Calculated properties

At the r2SCAN level, BaPt3P [P4/nmm] shows a formation energy of -0.9 eV/atom.
According to r2SCAN+rVV10, Sr2PdCuSb2 [P-6m2] has a states at Fermi level with spin-orbit coupling of 0.25 per eV per atom.